* rhombohedral CsUSe2 (R-3m): r2SCAN+rVV10 mean Bader charge (Cs) 0.76 e, mean Bader charge (U) 1.83 e, mean Bader charge (Se) -1.30 e
* orthorhombic Ba2MgUSe5 (Cmc2_1): r2SCAN+rVV10 mean Bader charge (Ba) 1.46 e, mean Bader charge (Mg) 1.64 e, mean Bader charge (U) 1.96 e, mean Bader charge (Se) -1.30 e
* monoclinic C16H10 (P2_1/c): r2SCAN+rVV10 mean Bader charge (C) -0.04 e, mean Bader charge (H) 0.06 e
* tetragonal YNi2Ga2 (P4/nmm): r²SCAN mean Bader charge (Y) 1.76 e, mean Bader charge (Ni) -0.70 e, mean Bader charge (Ga) -0.18 e
* trigonal Zr2NiZn6 (P-3m1): r²SCAN mean Bader charge (Zr) 1.42 e, mean Bader charge (Ni) -0.53 e, mean Bader charge (Zn) -0.38 e
* monoclinic NaCrP2S6 (P2_1/c): r²SCAN mean Bader charge (Na) 0.88 e, mean Bader charge (Cr) 1.40 e, mean Bader charge (P) 1.40 e, mean Bader charge (S) -0.85 e
* La2ScPt4Ge3 (P-4m2): r²SCAN mean Bader charge (La) 1.62 e, mean Bader charge (Sc) 1.55 e, mean Bader charge (Pt) -1.26 e, mean Bader charge (Ge) 0.09 e
* monoclinic Y4GaTeS2 (P2/m): r²SCAN mean Bader charge (Y) 1.70 e, mean Bader charge (Ga) -2.02 e, mean Bader charge (Te) -1.48 e, mean Bader charge (S) -1.64 e
* monoclinic K3Ce2AcS6 (C2/m): r2SCAN+rVV10 mean Bader charge (K) 0.81 e, mean Bader charge (Ce) 1.89 e, mean Bader charge (Ac) 2.05 e, mean Bader charge (S) -1.38 e
* triclinic C13H18N2O5 (P-1): r2SCAN+rVV10 mean Bader charge (C) 0.46 e, mean Bader charge (H) 0.17 e, mean Bader charge (O) -1.25 e, mean Bader charge (N) -1.34 e
* orthorhombic Zr3Sn (Pmmn): r²SCAN mean Bader charge (Zr) 0.53 e, mean Bader charge (Sn) -1.59 e
* monoclinic Ca4Mg[B4O6(OH)6](CO3)2 (C2/m): r2SCAN+rVV10 mean Bader charge (Ca) 1.65 e, mean Bader charge (Mg) 1.76 e, mean Bader charge (H) 0.56 e, mean Bader charge (B) 2.43 e, mean Bader charge (C) 2.36 e, mean Bader charge (O) -1.45 e